Calculated properties

Tm:ZrO<sub>2</sub> in the antipolar Pbca phase, 12.5 cation% Tm, with compensating V_O on 3.12% of O sites, fully relaxed Zr<sub>28</sub>Tm<sub>4</sub>O<sub>62</sub> supercell, one special quasi-random structure by r²SCAN+rVV10 => average effective coordination number of Tm 6.6, average first-shell bond length of Tm 2.257 Å, average effective coordination number of Zr 6.6, average first-shell bond length of Zr 2.142 Å, average effective coordination number of O 3.4, average first-shell bond length of O 2.151 Å